reaction Mo(CH2CHCH2)Cp(CO)2* → MoCp(CO)2* + CH2CHCH2* on Mo(321) precovered with 1.8 CH2CHCH2 per nm², lateral cell area: 1.67 nm²; harmonic transition-state theory on optB88-vdW//rev-vdW-DF2 (remark: the same calculation in rev-vdW-DF2 missed its lab check on clean surfaces' barriers; the layer rearranges into a higher form than its reference, and a lower one may exist; an adsorbate's ring lies on the surface, and has nearly left its metal; the barrier may be far too high, as the path may not begin at the reactant's lowest pose; the search may have missed a lower arrangement of the layer; the saddle is mainly another motion than the bond's breaking; may be too fast, as any rise to the separated fragments isn't counted); log10 of the forward rate constant in s⁻¹ (200 °C) 1.5; log10 of the forward rate constant in s⁻¹ (300 °C) 3.6; log10 of the forward rate constant in s⁻¹ (400 °C) 5.0
the reaction Ir(C2H4)2(Cp)* + O* → Ir(cyclo[CCHCHCHCH])(C2H4)2* + OH* on Ir(211) precovered with 7.7 O per nm², 1.82 nm² cell; harmonic transition-state theory on rev-vdW-DF2 (remark: this method missed its lab check on clean surfaces' barriers; the barrier may be too high, as the path starts above the reactants' lowest state; may be too fast, as any rise to the separated fragments isn't counted); log10 of the forward rate constant in s⁻¹ (200 °C, per site at unit coverages) 1.9; log10 of the forward rate constant in s⁻¹ (300 °C, per site at unit coverages) 3.8; log10 of the forward rate constant in s⁻¹ (400 °C, per site at unit coverages) 5.2
reaction HfHCpCl2* → HfHCpCl* + Cl* on Hf/N-terminated HfN(100); harmonic transition-state theory on rev-vdW-DF2 (remark: this method missed its lab check on barriers); log10 of the forward rate constant in s⁻¹ (200 °C) 8.9; log10 of the forward rate constant in s⁻¹ (300 °C) 9.6; log10 of the forward rate constant in s⁻¹ (400 °C) 10.0; log10 of the backward rate constant in s⁻¹ (300 °C, per site at unit coverages) 10.1
cyclo[C(CHCH3)CHCHCHCH](ads) → cyclo[C(CHCH2)CHCHCHCH](ads) + H(ads) over Al-terminated Ni2Al3 (10-11); harmonic transition-state theory on optB88-vdW//rev-vdW-DF2 (remark: the same calculation in rev-vdW-DF2 missed its lab check on barriers); log10 of the forward rate constant in s⁻¹ (200 °C) 1.4; log10 of the forward rate constant in s⁻¹ (300 °C) 3.4; log10 of the forward rate constant in s⁻¹ (400 °C) 4.9; log10 of the backward rate constant in s⁻¹ (300 °C, per site at unit coverages) 1.0; log10 of the reaction probability per collision from the gas (300 °C) 0.0
decomposition of SiHCl3* to SiHCl2* + Cl* over silicon-terminated tetragonal WSi2(112) with preadsorbed fluorine (14.5 atoms/nm²), lateral cell area: 1.24 nm²; harmonic transition-state theory on RPBE//rev-vdW-DF2 (remark: the surface itself rearranges; the layer rearranges into a lower form than its reference; the layer has a lower arrangement that the search missed; counts from the reactant's rearranged layer; the top may be too high, as its layer is in a higher form than the reactant's; may include a further rebuilding of the surface; only an estimate, as no saddle converged; the reactant is unbound in this method, so this means little); log10 of the forward rate constant in s⁻¹ (200 °C) -15.3; log10 of the forward rate constant in s⁻¹ (300 °C) -10.5; log10 of the forward rate constant in s⁻¹ (400 °C) -7.1
reaction AlCpI2* → AlCpI* + I* on Al/Cu-terminated η2-CuAl(001) (axes b < c < a); harmonic transition-state theory on rev-vdW-DF2 (remark: this method missed its lab check on barriers; an adsorbate's ring lies on the surface, and has nearly left its metal; the barrier may be too low, as DFT didn't follow the whole path); log10 of the forward rate constant in s⁻¹ (200 °C) 10.0; log10 of the forward rate constant in s⁻¹ (300 °C) 10.8; log10 of the forward rate constant in s⁻¹ (400 °C) 11.4
reaction AlH2(iPr-amd)* → AlH(iPr-amd)* + H* on Co(0001), iPr-amd: N,N'-diisopropylacetamidinate; harmonic transition-state theory on RPBE//rev-vdW-DF2; log10 of the forward rate constant in s⁻¹ (200 °C) 5.8; log10 of the forward rate constant in s⁻¹ (300 °C) 7.0; log10 of the forward rate constant in s⁻¹ (400 °C) 7.8; log10 of the backward rate constant in s⁻¹ (300 °C, per site at unit coverages) 13.1; log10 of the reaction probability per collision from the gas (300 °C) -12.1
reaction Rh(cod)(Cp)* → Rh(cod)* + (Cp)* on Rh(211) precovered with 7.9 O per nm², 1.78 nm² cell, cod: 1,5-cyclooctadiene; harmonic transition-state theory on RPBE//rev-vdW-DF2 (remark: the surface itself rearranges; the layer rearranges into a higher form than its reference, and a lower one may exist; an adsorbate's ring lies on the surface, and has nearly left its metal; may be too fast, as any rise to the separated fragments isn't counted; the reactant is unbound in this method, so this means little); log10 of the forward rate constant in s⁻¹ (200 °C) 13.0; log10 of the forward rate constant in s⁻¹ (300 °C) 13.1; log10 of the forward rate constant in s⁻¹ (400 °C) 13.1